First-principles data

Formula, Symmetry, Theory, Hole mass (along b) [m_e], Hole mass (at 7° from the normal to the ab plane) [m_e]
CuLiKF6, #12, r²SCAN, 16, 38